Compound; System; Functional; Remark; Desorption energy of the volatile product [eV]
SiO2(101) (α-cristobalite) with a surface hydroxyl density of 4.9 nm⁻² in the form of single silanols; etch step (*O)3SiF + HF(g) + H2O(g) → (*O)2SiF2 + *OH + H2O(g) (HF breaking the Si-O back bond, with H2O as the proton's relay), in-plane supercell area: 1.63 nm2; ωB97M-V//r2SCAN+rVV10; "not checked against measurements; a better way to the gas may need less"; 0.51